Simulation summary

PtSTe [F-43m] by PET-OMat-S (machine-learned potential) → E<sub>f</sub> -0.37 eV per atom